| Formula | Space group | Case | Method | Remark | Result | lab value |
|---|---|---|---|---|---|---|
| MgSe | R3m | -0.8% uniaxial strain along [1-100] | HSE12 | - | calculated Eg (direct) 3.989 eV | unstrained MgSe (zincblende, F-43m): band gap 4.0 eV |
| RbK3Na2As2 | P3m1 | -1% uniaxial strain along [11-20] | vdW-DF-cx | - | calculated Eg (direct) 0.290 eV | - |
| BaSrZnTeO6 | #216 | - | HSE06 | - | calculated Eg (direct) 3.014 eV | - |
| GeB2Se4 | #97 | - | HSE06 | - | calculated Eg (direct) 2.067 eV | - |
| RbZnSb | #194 | - | r2SCAN | - | calculated Eg (direct) 0.880 eV | - |
| In3Al3Sb2As4 | P3m1 | - | r2SCAN+D4 | - | calculated Eg (direct) 0.581 eV | - |
| T2-MgAl2C2 | - | - | HSE06 | - | calculated Eg (direct) 3.881 eV | - |
| InGaS2Se | #8 | - | DD-RSH-CAM | - | calculated Eg (direct) 1.916 eV | - |
| Ca2CdO3 | #164 | - | PBEsol | - | calculated Eg (direct) 2.671 eV | - |
| MgGa2SnN4 | I-42m | - | LDA | - | calculated Eg (direct) 1.406 eV | - |
| InGa2AlSb4 | Amm2 | - | PBEsol | doubtful: the gap is so narrow that the bands may be crossed or inverted | calculated Eg (direct) 0.042 eV | - |
| CsRbLi2S2 | #99 | - | HSE12 | - | calculated Eg (direct) 4.114 eV | - |
| AgAuS2 | #12 | -1% strain applied along the [100] axis | HSE06+D3(BJ) | doubtful | calculated Eg (direct) 1.673 eV | - |
| ZnS | #186 | +1% strain applied along the [1-100] axis | HSE06 | - | calculated Eg (direct) 3.242 eV; strain energy Es 0.597 meV per atom; uniaxial stress (tension positive) 0.977 GPa | unstrained ZnS (β, F-43m): band gap 3.6 eV (0 K) |
| LiHg2TlSe2O2 | #5 | - | HSE06 | doubtful | calculated Eg (direct) 0.368 eV | - |
| Rb2TeO4 | I4/mmm | - | RS-DDH | - | calculated Eg (direct) 4.808 eV | - |